TcNi [P4/mmm] (1 + 1 superlattice) was studied in WC, where its density of states within about 0.4 eV of the Fermi level equals 1.199 states/eV per atom, its Drude plasma energy (mean over directions) equals 7.113 eV, its Drude plasma energy (in the basal plane) equals 7.423 eV, its Drude plasma energy (along c) equals 6.448 eV, its resistivity times mean free path, ρλ (mean over directions) equals 4.682 10⁻¹⁶ Ω m² and its resistivity times mean free path, ρλ (in the basal plane) equals 4.554 10⁻¹⁶ Ω m².

Within PBE, orthorhombic Ti2HfSiS8 [Pmmm] (1:1 superlattice) is found to have a density of states within about 0.4 eV of the Fermi level of 0.185 states/eV per atom.

trigonal WVSeSTe2 [P3m1] (1:1 superlattice) was studied in r2SCAN, where its density of states within about 0.4 eV of the Fermi level equals 0.186 states/eV per atom, its spin polarisation near the Fermi level equals -30.11 % and its largest spin moment on one atom equals 1.053 μB.

Within r2SCAN, W2Ta2S3Te3Se2 [P3m1] is found to have a density of states within about 0.4 eV of the Fermi level of 0.453 states/eV per atom.

Within r2SCAN, orthorhombic Pd-Fe-Pt-Ni compound PdFePtNi [Pmmm] is found to have a density of states within about 0.4 eV of the Fermi level of 0.576 states/eV per atom, a spin polarisation near the Fermi level of -56.47 % and a largest spin moment on one atom of 3.612 μB.

Within PBEsol, palladium (remark: doubtful) is found to have a density of states within about 0.4 eV of the Fermi level of 1.629 states/eV per atom.

Within r2SCAN, orthorhombic Ca-Pb-Sn compound Ca2PbSn5 [Pmmm] is found to have a density of states within about 0.4 eV of the Fermi level of 0.395 states/eV per atom.

ZrWSn2Se8 [C2/m] was studied in PBEsol, where its density of states within about 0.4 eV of the Fermi level equals 0.479 states/eV per atom.